Calculated properties

* MFM capacitor at V = 0 (film: Pca21 HfO<sub>2</sub> (001), both electrodes: TiN (111) with Ti termination), 8 cation planes thick, rock-salt TiN strained to fit the film, abrupt single-domain model, polarization counted from cubic fluorite, with 1/2 O removed and 1/2 N added for each outermost cation at its top interface, polarized toward the top interface, at the interface that the polarization points toward: r2SCAN+rVV10 (remark: not checked against measurements; the film reconstructed here) number of contacts per unit area between film Hf and electrode Ti atoms 26.7 per nm², shortest distance from a film hafnium atom to an electrode titanium atom 2.85 Å, average Hf(film)–Ti(electrode) bond length 3.25 Å